First-principles data

compound	space group	method	theoretical direct band gap [eV]
orthorhombic ordered Ta0.5Nb0.5VO5	Amm2	evGW0@r2SCAN	3.654